Calculated properties

| crystal | case | theory | remark | result |
|---|---|---|---|---|
| the reaction BH3* + Cl* → BH2* + HCl* on Ir(111) precovered with 7.8 Cl per nm² | 1.03 nm² cell | harmonic transition-state theory on rev-vdW-DF2 | this method missed its lab check on clean surfaces' barriers; the layer rearranges into a higher form than its reference, and a lower one may exist; an adsorbed state may be short-lived; the search may have missed a lower arrangement of the layer; further bonds break past the saddle | common logarithm of the rate constant of the back reaction in s⁻¹ per site, at 300 °C and unit coverages 5.5 |
| reaction Ru(cymene)* → Ru(cyclo[C(C(CH3)2)CHCHC(CH3)CHCH])* + H* on Ru(10-11) | cymene: p-cymene | harmonic transition-state theory on r²SCAN+rVV10//rev-vdW-DF2 | the same calculation in rev-vdW-DF2 missed its lab check on barriers; an adsorbate's ring lies on the surface, and has nearly left its metal | common logarithm of the rate constant of the back reaction in s⁻¹ per site, at 300 °C and unit coverages -1.5 |
| the reaction WCl* → W* + Cl* on Si-terminated tetragonal WSi2(112) precovered with 4.8 I per nm² | 1.24 nm² cell | harmonic transition-state theory on r²SCAN+rVV10//rev-vdW-DF2 | the same calculation in rev-vdW-DF2 missed its lab check on clean surfaces' barriers; the surface itself rearranges; the layer rearranges into a higher form than its reference, and a lower one may exist; the saddle has no imaginary mode on a rigid slab | common logarithm of the rate constant of the back reaction in s⁻¹ per site, at 300 °C and unit coverages 9.3 |
| the reaction Si2H6* + Cl* → SiH3SiH2* + HCl* on Co/Si-terminated CoSi2(110) | - | harmonic transition-state theory on RPBE//rev-vdW-DF2 | a bond is so stretched that an adsorbate may be little more than its pieces; only an estimate, as no saddle converged; a reactant or product has no intact minimum | common logarithm of the rate constant of the back reaction in s⁻¹ per site, at 300 °C and unit coverages 1.3 |
| elementary step CH$_{3}$CH$_{2}$I(ad) → CH$_{2}$CH$_{2}$I(ad) + H(ad) on acac-modified Rh(111) (ligand density 1.9 nm⁻²) | 1.57 nm² cell, acac: acetylacetonate | harmonic transition-state theory on optB88-vdW//rev-vdW-DF2 | the same calculation in rev-vdW-DF2 missed its lab check on clean surfaces' barriers; an adsorbed state may be short-lived | common logarithm of the rate constant of the back reaction in s⁻¹ per site, at 300 °C and unit coverages 7.4 |
| SiH$_{2}$Cl$_{2}$* → SiHCl$_{2}$* + H* step on a NiSi(111) slab with Ni/Si termination and 1.3 iPr-amd per nm² already adsorbed | 1.54 nm² cell, iPr-amd: N,N'-diisopropylacetamidinate | harmonic transition-state theory on RPBE//rev-vdW-DF2 | the saddle is mainly another motion than the bond's breaking | common logarithm of the rate constant of the back reaction in s⁻¹ per site, at 300 °C and unit coverages 2.7; log10(s$_{r}$) at 300 °C, with s$_{r}$ the reactive sticking coefficient without blocking by the layer -11.8 |
| SiICH3* dissociation to SiCH3* + I* at the (110) surface of molybdenum | - | harmonic transition-state theory on rev-vdW-DF2 | this method missed its lab check on barriers; no saddle, as the path falls straight to the products; a reactant or product has no intact minimum | common logarithm of the rate constant of the back reaction in s⁻¹ per site, at 300 °C and unit coverages -8.8 |
| reaction Al(N(CH3)2)2(iPr-amd)* → Al(N(CH3)2)2* + iPr-amd* on Al/Cu-terminated θ-CuAl2(101) | iPr-amd: N,N'-diisopropylacetamidinate | harmonic transition-state theory on RPBE//rev-vdW-DF2 | the surface itself rearranges; DFT didn't follow the whole path | common logarithm of the rate constant of the back reaction in s⁻¹ per site, at 300 °C and unit coverages -0.3; log₁₀ of the surface reaction probability per collision from the gas phase at 300 °C -26.1 |
| reaction AlH(CH3)2* → AlH(CH3)* + CH3* on Al/Ni-terminated NiAl(110) precovered with 2.4 dmap per nm² | 1.64 nm² cell, dmap: 1-dimethylamino-2-propoxide | harmonic transition-state theory on optB88-vdW//rev-vdW-DF2 | the same calculation in rev-vdW-DF2 missed its lab check on clean surfaces' barriers; the layer rearranges into a lower form than its reference; the layer has a lower arrangement that the search missed | common logarithm of the rate constant of the back reaction in s⁻¹ per site, at 300 °C and unit coverages 5.2 |
| reaction Ni(EtCp)2* → Ni(cyclo[C(CHCH3)CHCHCHCH])(EtCp)* + H* on Ni-terminated δ-Ni2Si(100) (axes b < a < c) | - | harmonic transition-state theory on RPBE//rev-vdW-DF2 | an adsorbate's ring lies on the surface, and has nearly left its metal | common logarithm of the rate constant of the back reaction in s⁻¹ per site, at 300 °C and unit coverages -2.5 |